CdCu2S2Se2Sn (C2), bromine on the selenium site, 1 in every 8 substituted
functional: HSE06
remark: doubtful
calculated widest band gap in the vicinity of the Fermi level: 0.472 eV